Computed values

- Al3GaZn3 [P6_3/m]: r2SCAN meta-GGA E_form 0.10 eV per atom
- Sc8AsTe4Se3 [R-3m]: r2SCAN meta-GGA bare intraband plasma frequency ħω_p 2.85 eV, minimum unscreened plasma energy over polarizations 1.98 eV, lowest plasmon energy 17.36 eV, α_s (opaque sample) 55 %, visible light transmittance of a 10 nm film 58 %, width of the hyperbolic frequency range 0.59 eV
- Sc4SiCBi [Cmcm]: r2SCAN meta-GGA wavelength of the dip in R(λ) 480 nm, reflectance at the local minimum of the reflection spectrum 40 %
- BiRbTe2 [R-3m]: r2SCAN shifted to the HSE06 gap + SOC refractive index perpendicular to the c axis at 589 nm 3.96, RI at 589 nm (along c) 3.83